## TaMoNiGa5 (Pmm2)
DFT (r2SCAN) results
electronic density of states near the Fermi level (within about 0.2 eV): 0.459 states/eV per atom

## ordered Ge0.5Si0.5C (R3m, rhombohedral), at 4.5 GPa
DFT (r2SCAN) results
electronic density of states near the Fermi level (within about 0.2 eV): 0.165 states/eV per atom

## Ti4TaC5 (I4/m), at 5 GPa
HSEsol+SOC results
electronic density of states near the Fermi level (within about 0.2 eV): 0.154 states/eV per atom

## MgNi2O3 (Cmmm, orthorhombic)
optB88-vdW results
electronic density of states near the Fermi level (within about 0.2 eV): 0.785 states/eV per atom
near-EF spin polarization: -34.11 %
highest spin moment of any atom: 0.271 μB

## BaAg2TlSe4 (I-42m, tetragonal)
DFT-PBEsol results
electronic density of states near the Fermi level (within about 0.2 eV): 0.249 states/eV per atom
arithmetic mean of the Voigt and Reuss shear moduli: 18.14 GPa
E_Hill: 48.07 GPa
elastic stiffness c11: 95.92 GPa
elastic stiffness c12: 62.49 GPa
elastic stiffness c13: 24.79 GPa

## Sc3Ga (Pm-3m, cubic)
DFT (r2SCAN) results
electronic density of states near the Fermi level (within about 0.2 eV): 1.663 states/eV per atom
mean carrier speed at the Fermi energy: 2.023 10⁵ m/s
arithmetic mean of the Voigt and Reuss shear moduli: 36.35 GPa
E_Hill: 92.07 GPa
elastic stiffness c11: 102.2 GPa
elastic stiffness c12: 47.49 GPa

## MoNiCu5 (Cm, monoclinic)
DFT-PBEsol results
electronic density of states near the Fermi level (within about 0.2 eV): 0.736 states/eV per atom

## WVS4 (Cmm2, orthorhombic)
rev-vdW-DF2 results
electronic density of states near the Fermi level (within about 0.2 eV): 0.503 states/eV per atom

## ScIr2Al (Fm-3m), on the lattice of ScIr2Cd
MS2 results
electronic density of states near the Fermi level (within about 0.2 eV): 0.106 states/eV per atom

## HfFeAl5 (P4/mmm, tetragonal), at 2.5 GPa
WC results
electronic density of states near the Fermi level (within about 0.2 eV): 0.381 states/eV per atom

## CeNiMg (P-62m)
DFT (r2SCAN) results
electronic density of states near the Fermi level (within about 0.2 eV): 1.466 states/eV per atom

## Cu2In2SnSb (R3m, rhombohedral)
TM results
remark: doubtful
electronic density of states near the Fermi level (within about 0.2 eV): 0.322 states/eV per atom

## MoFeGa (I4mm, tetragonal)
rSCAN results
remark: doubtful
electronic density of states near the Fermi level (within about 0.2 eV): 0.690 states/eV per atom
mean carrier speed at the Fermi energy: 3.170 10⁵ m/s

## Rh2RuAl4 (R3m, rhombohedral)
r2SCAN+rVV10 results
remark: doubtful: the average over energy may be far from the value at the Fermi level itself, and can even change the other way
electronic density of states near the Fermi level (within about 0.2 eV): 0.582 states/eV per atom

## VAg6In (P4/mmm)
DFT (r2SCAN) results
remark: not the ground state
electronic density of states near the Fermi level (within about 0.2 eV): 0.393 states/eV per atom
near-EF spin polarization: 15.94 %
arithmetic mean of the Voigt and Reuss shear moduli: 25.90 GPa
E_Hill: 71.32 GPa
elastic stiffness c11: 116.5 GPa
elastic stiffness c12: 83.41 GPa

## WRu4Al3 (I4/mmm, tetragonal)
DFT (r2SCAN) results
electronic density of states near the Fermi level (within about 0.2 eV): 0.298 states/eV per atom

## ZrCoZn5 (P4/mmm, tetragonal), -2.4% biaxial strain in the (001) plane
DFT (r2SCAN) results
electronic density of states near the Fermi level (within about 0.2 eV): 0.660 states/eV per atom
strain energy: 4.443 meV/atom
mean in-plane stress σ∥ (positive = tensile): -1.737 GPa

## Pt2In (P63/mmc, hexagonal), at 10 GPa
hybrid DFT (HSE06) results
electronic density of states near the Fermi level (within about 0.2 eV): 0.196 states/eV per atom

## rutile-type IrO2
WC results
electronic density of states near the Fermi level (within about 0.2 eV): 0.489 states/eV per atom

## Pt7Ge (Fm-3m, cubic), -2% uniaxial strain along [110]
DFT-PBEsol results
electronic density of states near the Fermi level (within about 0.2 eV): 1.051 states/eV per atom
strain energy: 3.884 meV/atom
uniaxial stress (tension positive): -4.522 GPa

## Co2Se3 (R-3, rhombohedral)
DFT-PBEsol results
remark: doubtful
electronic density of states near the Fermi level (within about 0.2 eV): 0.655 states/eV per atom
near-EF spin polarization: -23.08 %

## InBi2 (P6/mmm, hexagonal), +1.6% uniaxial strain along [1-100], other dimensions held
DFT (LDA) results
electronic density of states near the Fermi level (within about 0.2 eV): 0.526 states/eV per atom

## ordered Hf0.125Zr0.875 (Immm, orthorhombic), -1.2% biaxial strain in the (100) plane
DFT-PBEsol results
electronic density of states near the Fermi level (within about 0.2 eV): 1.036 states/eV per atom
strain energy: 4.443 meV/atom
mean in-plane stress σ∥ (positive = tensile): -2.727 GPa

## Pt2PdMn3 (P3m1, trigonal)
DFT (r2SCAN) results
remark: not the ground state
electronic density of states near the Fermi level (within about 0.2 eV): 0.649 states/eV per atom
near-EF spin polarization: -44.35 %
arithmetic mean of the Voigt and Reuss shear moduli: 46.48 GPa
E_Hill: 124.8 GPa
elastic stiffness c11: 212.6 GPa
elastic stiffness c12: 87.78 GPa